When Ag2GaAlSe4 (I-42m) is calculated with PBEsol (remark: doubtful: the gap is so narrow that the bands may be inverted), the reciprocal of the direction-averaged inverse hole effective mass is 0.106 m_0.